Computed values

[AM05] 3R beta-CuCNS, In substituting for Cu (In_Cu), 1 out of 8 (remark: doubtful: it includes the strain energy of another functional's geometry): substitution energy = 0.69 eV
[HSE06] Mo2YSi2C [P4/mmm], Ge substituting for Si (Ge_Si), 1 out of 16: substitution energy = 0.28 eV
[PBEsol] ordered In0.75Ga0.25As0.875Sb0.125 [Cm], Ge substituting for In (Ge_In) (site 2 of 6), 1 out of 18 (remark: doubtful): substitution energy = 0.84 eV
[PBEsol] gold (Au) [C2/m], Cu on a lattice site (Cu_Au) (site 2 of 2), 1 out of 27: substitution energy = 0.00 eV
[SevenNet-l3i5 (machine-learned potential)] InCu4Tb [F-43m], Zn substituting for Cu (Zn_Cu), 1 out of 16: substitution energy = -0.02 eV
[AM05] Co4IrTi [F-43m], Fe substituting for Co (Fe_Co), 1 out of 16 (remark: doubtful: it includes the strain energy of another functional's geometry): substitution energy = -0.12 eV
[HSE06] La6SbBi5 [C2/m], As substituting for Bi (site 1 of 3), 1 in 15: substitution energy = -0.76 eV
[HSE06] Y4SeS2 [R-3m], Cl substituting for S (Cl_S), 1 out of 8: substitution energy = 1.93 eV
[MS1] ordered YSe0.75S0.25 [Pm-3m], La substituting for Y (La_Y) (next to 6 Se), 1 out of 16 (remark: doubtful: it includes the strain energy of another functional's geometry): substitution energy = -0.26 eV
[r²SCAN] chalcopyrite copper aluminium disulphide, Fe substituting for Al (Fe_Al), 1 out of 8: substitution energy = 1.91 eV
[HSE06] dinickel germanide (Ni2Ge) [P63/mmc], Mn substituting for Ni (Mn_Ni) (11-fold site), 1 out of 24 (remark: doubtful): substitution energy = 0.93 eV
[PBEsol] La2CoPd3Ge4 [P4mm], Ca substituting for La (18-fold site), 1 in 8: substitution energy = 0.88 eV
[PBEsol] Mg4CsP2As [P4/mmm], Te substituting for As (Te_As), 1 out of 4: substitution energy = 0.91 eV
[LDA] Ga4GeSb2Te [I-42m], Bi substituting for Sb (Bi_Sb), 1 out of 10 (remark: doubtful: it includes the strain energy of another functional's geometry): substitution energy = 0.42 eV
[PBEsol] Si5C [Cm], Sb substituting for Si (Sb_Si) (site 3 of 10), 1 out of 30: substitution energy = 1.55 eV
[PBEsol] Zn5CuIr2 [I4/mmm], Rh substituting for Ir (Rh_Ir), 1 out of 8: substitution energy = -0.59 eV